DFT results

| Formula | Space group | Method | Result | observed |
|---|---|---|---|---|
| thortveitite-type manganese pyrophosphate | - | PBEsol+U+V (U and V by linear response) | PBEsol+U+V band gap 4.44 eV | - |
| Li2MnO2 | Fdd2 | r2SCAN | computed lowest direct bandgap 2.59 eV | - |
| InPaF6 | Cmme | r2SCAN | mass density 5.38 g/cm3; decomposition energy ΔEd (compound minus competing phases) 18 meV/atom; atomization energy per atom 5.28 eV per atom | - |
| Cs2ZnSn4 | C2 | PBE | cell volume per atom 47.8 Å³ per atom | - |
| LuCoC2 | Amm2 | r2SCAN | magnetization M 0.00 Bohr magnetons per atom | - |
| Rb3Au2I5 | C2/m | PBE | magnetization M 0.00 Bohr magnetons per atom | - |
| LaPtCu | P63/mmc | PBEsol, Reuss's bound at 300 K | BR (300 K, PBEsol) 88.9 GPa | - |
| CoNiBe2 | Fm-3m | r2SCAN | K0 210 GPa | - |
| Bi2Si2O7 | P21/m | DD-r2SCANH with spin-orbit coupling | smallest vertical gap relative to the band gap Eg, both from DD-r2SCANH 0.26 eV | - |
| LiNi3 | Pm-3m | r2SCAN | maximum magnetic moment on an individual atom 0.62 μB; saturation magnetization 0.45 T; absolute DOS spin polarization at EF 63 %; ferromagnetic stabilization energy relative to the lowest competing magnetic order 48 meV per magnetic atom | - |
| Be2ZrSiN4 | I-42m | r2SCAN | mass density 4.20 g/cm3; atomization energy per atom 5.94 eV per atom | - |
| BaCrHO2 | P4/mmm | r2SCAN | formation energy per atom -2.05 eV per atom | - |
| Li2U4O13 | I4/mmm | r2SCAN+U | cell volume per atom 15.7 Å³ per atom | - |
| CdI2-type titanium dibromide | - | HSE06+D3 | computed bandgap 2.38 eV | - |
| CaGdAlO4 (CALGO) | Cmc21 | PBE | maximum magnetic moment on an individual atom 6.78 μB; saturation magnetization 0.00 T; ferromagnetic stabilization energy relative to the lowest competing magnetic order -2 meV per magnetic atom | - |
| CeSi2 (cerium disilicide) | P6/mmm | BEEF-vdW | formation energy per atom -0.64 eV per atom | CeSi2 (I41/amd): formation enthalpy = -218 kJ/mol (298 K) |